According to r²SCAN, a chemically disordered alloy of Sr0.619Ba0.381TiO3 (#221) (remark: The cell didn't keep the structure that is given, since the atoms of one kind of site moved 0.09 Å together, so its values are those of a distorted form) has an E_mix of 1.4 meV/atom, an interaction parameter Ω of 0.030 eV per shared site, a crystallographic density Dx of 5.44 g/cm^3 and an excess volume over the linear Vegard interpolation between end members of 0.9 %. At the HSE06 level, the (010) Ba4Fe2O11Y2 surface (#26) (top layer O, then 2 O, from the bulk band edges) shows a conduction band minimum below the vacuum level of 3.8 eV. According to r²SCAN, CuF6Sn (#2) has an energy above hull (E_hull) of 0.0 meV/atom, a cohesive energy per atom of 3.93 eV/atom, a crystallographic density Dx of 4.68 g/cm^3 and a formation energy E_f calculated with spin–orbit coupling (SOC) of -2.373 eV/atom. At the r²SCAN level, the (001) surface of Ba2Ag3AlSn4 (P-4m2) (ending in half a plane of Ba over Sn and, on the other side, ending in half a plane of Ba over Ag) shows an average surface formation energy of 0.90 J/m2 and an average tensile surface stress (τ11 + τ22)/2 of -0.1 N/m. According to r2SCAN+rVV10, FrPb2F5 (I4/mmm) has an E_exfol of 25.7 meV Å⁻², an E_exf per atom of 72 meV/atom and an ionisation energy I of the free-standing layer of 5.49 eV. At the r²SCAN level, a neutral N vacancy in TaMoN (P4/nmm) (N-rich) shows a ΔEf of 3.4 eV. At the r2SCAN+rVV10 level, Ba4CaS5 (#166) shows a volume per atom of 31 Å3/atom. At the HSE06 level, the (100) facet of mitscherlichite (K2CuCl4·2H2O) (top layer 2 Cl, then 2 H, from the bulk band edges) shows a valence band maximum below the vacuum level of 8.7 eV. According to DD-RSH-CAM, Si incorporated on the Al sublattice in AlInN2 (#122) has a (+1/0) charge transition level above the VBM of 2.88 eV and a donor ionization energy (+1/0) of 0.03 eV. According to r²SCAN, a neutral N vacancy in rock-salt VN (Fm-3m) (N-rich) has a ΔEf of 1.9 eV. At the r2SCAN+rVV10 with HSE06 band edges level, Ni on Sn's site in CdSnAsP (I212121) shows an acceptor ionization energy (0/-1) of 0.32 eV and a (0/-1) charge transition level below the CBM of 0.43 eV. According to r2SCAN+rVV10, Ta5Te2 (#139) has a monolayer strain on release from the crystal of 0.3 %, a d_interlayer (bulk) of 12.54 Å and a minimum interatomic separation between neighbouring layers of 4.08 Å. At the r²SCAN level, the (10-11) Ca3CoIrO6 surface (#167) (top layer Ca, then O, from the bulk band edges) shows a valence band maximum below the vacuum level of 3.9 eV. At the r2SCAN with HSE06 band edges level, a Ge-on-Li antisite defect in BGeLiO4 (#82) (remark: further charges may be stable) shows a (+3/+1) charge transition level above the VBM of 2.24 eV, a (+3/+1) charge transition level below the CBM of 4.55 eV, a (+1/-1) charge transition level above the VBM of 4.80 eV and a (+1/-1) charge transition level below the CBM of 1.99 eV. At the r2SCAN+rVV10 with HSE06 band edges level, the Bi vacancy in BiInS3 (#11) (in the growth that favours it most) shows an E_form at the VBM (q = +3) of -0.09 eV, an E_form at the VBM (q = +2) of -0.13 eV, an E_form at the VBM (q = +1) of 0.09 eV, an E_form at the VBM (q = 0) of 1.82 eV, an E_form at the VBM (q = -1) of 2.13 eV and an E_form at the VBM (q = -2) of 4.04 eV. According to r²SCAN, the (001) HfMg3Sc4 surface (#123) (top layer Sc, then Hf and, on the other side, top layer Mg, then Sc, Mg and Sc) has an average surface formation energy of 0.99 J/m2 and an average tensile surface stress (τ11 + τ22)/2 of 0.5 N/m.